First-principles data

* α-cristobalite SiO2(101) surface with 4.9 single silanol groups per nm², band of the O-H stretch of hydrogen-bonded OH bonded to Si (the higher in wavenumber of 2 such; one mode per cell) at the reacting site after the step O-Ru(EtCp)* + N2H4 → O-Ru(NHNH2)* + EtCpH (earlier: Ru(EtCp)(dmpd) binds at O-H and loses dmpd as Hdmpd; dmpd = 2,4-dimethylpentadienyl), 1.6 nm² cell: rev-vdW-DF2 (remark: such values missed their lab check in r2SCAN+rVV10; the product may have lower forms) harmonic frequency ω 3337 cm-1